{"formula": "NiRh2Ta", "sg": "No. 139", "case": "neutral V(Ni), 32-atom simulation cell, with respect to the elemental phases", "xc": "r2SCAN", "energy of formation [eV]": 1.42}